First-principles data

1. Cu$_{4}$Hf$_{3}$Si$_{2}$ (P-62m, no. 189), after r2SCAN structural relaxation: LAK + Boltzmann transport with a constant mean free path (remark: the same calculation in r2SCAN missed its lab check; the mean Hall coefficient's sign depends on the scattering that is assumed) 295 K ordinary Hall coeff. (low field, B along a, − for electrons, + for holes) -4.61 ×10⁻¹⁰ m³/C, low-field ordinary Hall coefficient R$_{H}$ at 295 K for B ∥ c 8.34 ×10⁻¹⁰ m³/C, orientationally averaged weak-field ordinary Hall coefficient at 295 K -0.293 ×10⁻¹⁰ m³/C
2. F transfer from Al(CH$_{3}$CH(CH$_{2}$)CH$_{3}$)3F* to the Al-terminated γ-TiAl(110) surface to give Al(CH$_{3}$CH(CH$_{2}$)CH$_{3}$)3* and F*: harmonic transition-state theory on r2SCAN+rVV10//rev-vdW-DF2 (remark: the same calculation in rev-vdW-DF2 missed its lab check on barriers; only an estimate, as no saddle converged; the slab's lower magnetic state isn't used) log10 of the forward rate constant in s⁻¹ at 200 °C -0.2, log10 of the forward rate constant in s⁻¹ at 300 °C 2.1, log10 of the forward rate constant in s⁻¹ at 400 °C 3.7, 300 °C reverse rate constant per site at unit coverages, log10(k/s⁻¹) 8.0
3. α-cristobalite SiO2(101) with 4.9 single silanols per nm², band of the O-H stretch of weakly hydrogen-bonded OH bonded to Si (2 modes per cell) at the reacting site after the step O-H* + Si(nPr)Cl3 → O-Si(nPr)Cl2* + HCl, 1.6 nm² cell: rev-vdW-DF2 (remark: the product may have lower forms) mean bond length ⟨r⟩ of the stretching bonds 0.976 Å
4. polar orthorhombic Hf$_{0.5}$Zr$_{0.5}$O$_{2}$ containing Sn on 6.25% of cation sites and uncompensated V_O on 1.56% of O sites, fully relaxed, one Hf$_{15}$Zr$_{15}$Sn$_{2}$O$_{63}$ special quasirandom structure (SQS), single-domain, x_1 along the long axis and x_3 along P, with P referenced to fluorite: r2SCAN (remark: not checked against measurements) elastic constant C$_{11}$ 321 GPa, elastic constant C$_{22}$ 374 GPa, elastic constant C$_{33}$ 372 GPa, elastic constant C$_{23}$ 119 GPa, elastic constant C$_{13}$ 86 GPa, elastic constant C$_{12}$ 118 GPa
5. hydroxylated m-HfO$_{2}$(-111) with terminal and bridging OH coverages of 2.3 and 2.3 nm⁻², surface O atom (bonded to 3 Hf, and to Si of the adsorbate; 0.9 Å below the adsorbate-free surface's top heavy atom) beside intact adsorbed SiPh(OMe)3, coverage = 0.76/nm2: r2SCAN on r2SCAN+rVV10 geometries ground-state partial charge on O from Bader analysis -1.43 e, q$_{Bader}$(O) with the core hole (hole charge included) -0.87 e
6. splitting of surface-bound HCl into chlorine and hydrogen adatoms on the (110) face of molybdenum precovered with 5.3 carbon atoms per square nanometer, cell cross-section 1.12 nm^2: r2SCAN+rVV10//rev-vdW-DF2 (remark: the same calculation in rev-vdW-DF2 missed its lab check on clean surfaces' barriers; the surface itself rearranges; the layer rearranges into a lower form than its reference; the layer has a lower arrangement that the search missed; the saddle is mainly another motion than the bond's breaking) reverse activation barrier from the separately adsorbed products 2.74 eV
7. gaseous MoI4, at 10 Pa with 100 Pa N$_{2}$ as the bath gas: ωB97M(2)//PBE0-D3(BJ) (remark: not checked against measurements; a ground state's spin is unsure) log10 of the monomeric fraction of all formula units in equilibrium at 100 °C 0.0, log10 of the monomeric fraction of all formula units in equilibrium at 200 °C 0.0, log10 of the monomeric fraction of all formula units in equilibrium at 300 °C 0.0, log10 of the monomeric fraction of all formula units in equilibrium at 400 °C 0.0
8. ZrO2 (Pca21), interstitial Cu: HSE06 (remark: a lower state may be missing; the carriers may be the host's own; this method missed its lab check on levels) zero-phonon line (ZPL) for electron capture at q = +2 3.37 eV, Franck–Condon relaxation energy on electron trapping by the +2 charge state 1.26 eV, mean phonon energy of the q → q − 1 electron-capture transition with q = +2 69 meV, lower bound on the HR factor for electron capture at charge +2 18.4, classical barrier for electron capture by multiphonon emission at a center of charge +2 0.88 eV, luminescence peak if a centre of charge +2 captures an electron radiatively 2.11 eV
9. the gas-phase dissociative ionization e⁻ + Me2CO → CH3CO⁺ + CH3 + 2 e⁻, parent molecule: acetone: ωB97M-V//ωB97X-D3(BJ) thermodynamic threshold (T = 0 K) 10.50 eV
10. amorphous Si$_{3}$N$_{4}$ with 4.3 NH$_{2}$ and 4.3 NH per 100 Å² of surface, reaction Mo(CO)6 → Mo(CO)5* + CO at a full inhibitor layer of butanal (bound by butanal → C4H8O*; 0.9 per nm²), supercell area 1.16 nm², p$_{gas}$ = 10 Pa: transition-state theory on r2SCAN+rVV10 (remark: not checked against measurements; its edge-sharing tetrahedra may be unusually reactive; one patch of a glass that a learned potential made; the slab has a lower form; with estimated vibrations) Arrhenius activation energy of the surface reaction starting from the adsorbed state at 250 °C 1.15 eV, log10 of the frequency factor for reaction of the adsorbed molecule in s⁻¹ at 250 °C 12.2, log10[k(250 °C)/s⁻¹] for the adsorbed precursor state reacting 1.1, common logarithm of the rate coefficient for the reverse process (per second) at 250 °C 6.7, log10 γ (γ = reaction probability per collision) at 250 °C -10.7
11. aqueous conversion of [Mg(C2H4NO2)(H2O)4]⁺ (octahedral, singlet, ligand bound by 1 amine N and 1 carboxyl O) to [Mg(C2H4NO2)(H2O)3]⁺ (trigonal bipyramidal, singlet, ligand bound by 1 amine N and 1 carboxyl O), balanced by liquid water; ligand, in any protonation state: glycinate: LC-ωPBE-D3(BJ)/SMD//B3LYP-D4 with no outer waters (remark: not checked against measurements) ΔG⦵ at 25 °C 10.6 kJ/mol
12. the gas-phase dissociative ionization e⁻ + RhCp(PMe3) → RhCp⁺ + PMe3 + 2 e⁻: r2SCAN-D4//ωB97X-D3(BJ) (remark: not checked against measurements; a ground state's spin is unsure) thermodynamic threshold (T = 0 K) 8.71 eV
13. the reaction HBr* → Br* + H* on W(110): optB88-vdW//rev-vdW-DF2 (remark: not checked against measurements) ΔE$_{rxn}$ (species adsorbed separately) -2.44 eV
14. silicon (100) surface in the 2×1 reconstruction with one fluorine atom at each end of every dimer, etch step (*Si)SiF3 + HCl(g) → *SiH + SiClF3(g) (HCl breaking the last Si-Si back bond; once the site has reacted with 2 F2), supercell cross-section 1.18 nm²: HSE06-D3(BJ)//r2SCAN+rVV10 (remark: not checked against measurements) pre-reaction adsorption energy (negative = favorable) -0.15 eV
15. InGaZnO4 (R3m) with H on 2.78% of the O sites (1.4×10²¹ cm⁻³), crystal with Ga and Zn in separate layers, periodic array of neutral dopants, site beside 1 Ga and 3 Zn, at the undoped r2SCAN lattice, site symmetry m, no spin-orbit coupling: LAK on r2SCAN geometries (remark: the same calculation in HSE06 missed its lab check) m*$_{opt}$ ∥ c (undoped host, rigid bands, same n) 0.518 m_0, in-plane (⊥ c) electron optical mass for the rigid-band host at equal carrier concentration 0.444 m_0
16. Sr10Al4Si6O (Immm), r2SCAN structure, axes a < b < c: LAK + Boltzmann transport with a constant mean free path (remark: the same calculation in r2SCAN missed its lab check; the mean Hall coefficient's sign depends on the scattering that is assumed; so anisotropic that a polycrystal's value can lie far from the mean; numerically unsure, as it hardly conducts in one direction) 295 K ordinary Hall coeff. (low field, B along a, − for electrons, + for holes) 182 ×10⁻¹⁰ m³/C, low-field ordinary Hall constant at 295 K for a field applied along the b direction (positive if hole-like) 3.32 ×10⁻¹⁰ m³/C, low-field ordinary Hall coefficient R$_{H}$ at 295 K for B ∥ c 8.82 ×10⁻¹⁰ m³/C, orientationally averaged weak-field ordinary Hall coefficient at 295 K 64.6 ×10⁻¹⁰ m³/C
17. amorphous InGaZnO$_{4}$, Zn atom (bonded to 5 O; 2.76 Å from the defect) at interstitial H (charge -1; as a hydroxyl; nearest metals Zn at 2.6 Å, Ga at 2.7 Å, In at 2.7 Å, Zn at 2.8 Å and Ga at 2.8 Å): r2SCAN (remark: not checked against measurements; a learned potential made the glass; metals trap two of the electrons, and in HSE06 such forms are almost never as stable as charge +1; without the cell's charged background, about 0.2 eV higher per unit of positive charge; with the core hole its sign may differ) initial-state contribution to the Zn 1s binding energy shift from the average over Zn atoms in the defect-free film 0.22 eV, initial-state Zn 1s core-level shift (CLS) from the same atom's binding energy in the pristine structure 0.20 eV
18. CF$_{2}$ on chlorinated r-TiO$_{2}$(110) with terminal and bridging Cl densities of 2.6 and 2.6 nm⁻², intact molecule, surface coverage 0.87 nm^-2: r2SCAN+rVV10 (remark: not checked against measurements; the gap nearly closes, so it's sensitive to the cell and method; depends on the slab's thickness; a bond of the surface opens) adsorbate binding energy E$_{b}$ (more negative = stronger binding) -1.53 eV
19. oxidation of the Si–Si bond in the silicon cluster model Si(OH)$_{2}$F-SiH$_{3}$ by HO$_{2}$⁻ in aqueous solution, stepwise oxidation mechanism, 3 additional explicit waters, etchant concentration 1 mol/L: PBE0-D3(BJ)/SMD//B3LYP-D4 (remark: this method missed its lab check) effective activation Gibbs energy at 25 °C (maximum rise above the lowest preceding minimum, reactants included) 32.3 kJ/mol, base-10 logarithm of the per-bond Eyring rate in s⁻¹ at 25 °C and an etchant concentration of 1 mol L⁻¹ 7.1
20. the reaction CH3C(O)O* → CH2C(O)O* + H* on Ru(10-15): r2SCAN+rVV10//rev-vdW-DF2 (remark: the same calculation in rev-vdW-DF2 missed its lab check) reaction barrier measured from the adsorbed reactant 0.91 eV
21. bare α-Al2O3(0001), ordered monolayer of the carboxylic acid C13H26O2 (R-COOH → RCOO* + H*, R = dodecyl, H* on a surface anion), 5.11 molecules per nm², 1 per cell: rev-vdW-DF2 (remark: this kind of calculation missed its lab check; such changes were mostly too negative) surface-dipole contribution to the work function change on coating (vacuum-level step, no band bending) -0.49 eV
22. amorphous Ga-Zn-O with Ga:Zn = 1:2, O atom (bonded to 2 Ga and 1 Zn at 1.82 to 1.94 Å), melt-quench model no. 1, without defects: LAK on r2SCAN geometries (remark: such values missed their lab check; a learned potential made the glass; the sign means little, as η is near 1) nuclear quadrupole coupling constant C_Q of ¹⁷O 4.30 MHz
23. amorphous In-Ga-Zn oxide (In:Ga:Zn = 1:3:6), Zn atom (bonded to 4 O at 1.88 to 2.03 Å), defect-free, quenched sample 3: LAK on r2SCAN geometries (remark: such values missed their lab check; a learned potential made the glass) zinc-67 quadrupolar coupling C_Q 24.7 MHz
24. titanium disilicide (TiSi$_{2}$) (Cmcm, no. 63), off-center F_Si, Si (4c), 1NN: Si, 2.51 Å: RPBE (remark: not checked against measurements) defect formation energy relative to the lowest-energy F site at the Ti-rich limit where a native defect becomes spontaneous 0.21 eV, defect formation energy relative to the lowest-energy F site at the Si-rich limit where a native defect becomes spontaneous 0.93 eV, defect formation energy relative to the lowest-energy F site, with chemical potentials halfway between their extremes 0.21 eV